Computed values

DFT-PBE gives YTOS (Y2Ti2O5S2) (I4/mmm) a theoretical density of 4.19 g/cm³, an energy above the convex hull of competing phases of -30 meV/atom and a cohesion energy of 6.61 eV per atom.

r2SCAN+rVV10 predicts that Tl4HgTeSe2 (Ibam) has a theoretical density of 8.98 g/cm³, an energy above the convex hull of competing phases of 8 meV/atom and a cohesion energy of 2.61 eV per atom.

DFT (r2SCAN) gives SrCu2In3 (P6/mmm) a theoretical density of 7.07 g/cm³, an energy above the convex hull of competing phases of 73 meV/atom, a cohesion energy of 3.05 eV per atom and a density of states at the Fermi level of 0.32 per eV per atom.

DFT-PBE gives YOsC (P42/mmc) a theoretical density of 9.72 g/cm³, a cohesion energy of 7.01 eV per atom and a density of states at the Fermi level of 0.52 per eV per atom.

DFT (r2SCAN) gives CsNbN2 (I-42d) a theoretical density of 4.97 g/cm³, an energy above the convex hull of competing phases of -239 meV/atom and a cohesion energy of 5.19 eV per atom.

DFT (r2SCAN) predicts that Ho4Ni2InGe4 (C2/m) has a theoretical density of 9.21 g/cm³, an energy above the convex hull of competing phases of -24 meV/atom and a density of states at the Fermi level of 0.29 per eV per atom.

DFT-PBEsol gives lithium metagermanate (Li2GeO3) (Cmc21) a theoretical density of 3.51 g/cm³. In the lab, it shows a density of 3.53 g/cm³ (294 K).

DFT (r2SCAN) predicts that hexagonal lanthanum bromide has a theoretical density of 4.94 g/cm³ and a cohesion energy of 4.28 eV per atom. In the lab, it shows a density of 5.057 g/cm³ (298 K) and a cohesive energy of 4.32 eV per atom (heats of formation).

r2SCAN+rVV10 gives ThGeTe (P4/nmm) a theoretical density of 8.79 g/cm³, a cohesion energy of 5.42 eV per atom and a density of states at the Fermi level of 0.18 per eV per atom. Experiment gives ThGeTe (tetragonal) a density of 8.97 g/cm³ (powder, X-ray density).

DFT (r2SCAN) gives SrCm2HfO6 (P21/c) a theoretical density of 9.57 g/cm³, an energy above the convex hull of competing phases of 90 meV/atom and a cohesion energy of 6.76 eV per atom.

r2SCAN+rVV10 gives Tl2GeS3 (P-1) a theoretical density of 6.06 g/cm³, an energy above the convex hull of competing phases of -7 meV/atom and a cohesion energy of 3.50 eV per atom. When it is measured, the density is 5.95 g/cm³ (triclinic, calculated from measured cell, X-ray).

r2SCAN+rVV10 gives TlLaS2 (R-3m) a theoretical density of 5.86 g/cm³, an energy above the convex hull of competing phases of 8 meV/atom and a cohesion energy of 4.92 eV per atom.

DFT-PBE gives Ba2MnTaO6 (I4/mmm) a theoretical density of 7.31 g/cm³, an energy above the convex hull of competing phases of 7 meV/atom and a cohesion energy of 6.14 eV per atom.

r2SCAN+rVV10 gives KNi2AlO6 (P63/mcm) a theoretical density of 3.63 g/cm³, an energy above the convex hull of competing phases of 19 meV/atom and a cohesion energy of 4.93 eV per atom.

DFT (r2SCAN) predicts that famatinite-type Cu3AsSe4 has a theoretical density of 5.64 g/cm³, an energy above the convex hull of competing phases of -17 meV/atom, a cohesion energy of 3.28 eV per atom and a density of states at the Fermi level of 0.24 per eV per atom. When it is measured, the density is 5.61 g/cm³.

DFT (r2SCAN) gives NaLiBeF4 (P-3m1) a theoretical density of 2.66 g/cm³, an energy above the convex hull of competing phases of 77 meV/atom and a cohesion energy of 4.64 eV per atom.

DFT (r2SCAN) gives inverse spinel magnesium orthotitanate (Imma) a theoretical density of 3.56 g/cm³, an energy above the convex hull of competing phases of 26 meV/atom and a cohesion energy of 5.92 eV per atom. In experiments on Mg2TiO4 (cubic, Fd-3m), the density is 3520 kg/m³.

DFT (r2SCAN) gives SiAs2S5 (C2) a theoretical density of 2.33 g/cm³, an energy above the convex hull of competing phases of 31 meV/atom and a cohesion energy of 3.51 eV per atom.

DFT (r2SCAN) predicts that VSiN2 (R-3m) (no spin) has a theoretical density of 5.46 g/cm³, a cohesion energy of 5.51 eV per atom and a density of states at the Fermi level of 0.39 per eV per atom.

DFT-PBE gives PbFCl-type zirconium oxysulfide a theoretical density of 5.55 g/cm³, an energy above the convex hull of competing phases of 32 meV/atom and a cohesion energy of 6.60 eV per atom. When ZrOS (phase not stated) is measured, the density is 4.87 g/cm³.

DFT-PBE predicts that Sc2Hf5O13 (P1) has a theoretical density of 8.56 g/cm³, an energy above the convex hull of competing phases of 41 meV/atom and a cohesion energy of 7.49 eV per atom.

DFT-PBE gives Hf3Co7B2 (R-3m) a theoretical density of 11.29 g/cm³, an energy above the convex hull of competing phases of -13 meV/atom, a cohesion energy of 6.06 eV per atom and a density of states at the Fermi level of 0.71 per eV per atom.

r2SCAN+U+rVV10 predicts that lithium manganese(III) oxide (LiMnO2) (Pnma) has a theoretical density of 4.33 g/cm³ and an energy above the convex hull of competing phases of 25 meV/atom. In the lab, LiMnO2 (orthorhombic, Pmmn) shows a density of 4.2 g/cm³.

r2SCAN+D4 predicts that La4GeTeS2Br2 (R3m) has a theoretical density of 5.03 g/cm³ and an energy above the convex hull of competing phases of 47 meV/atom.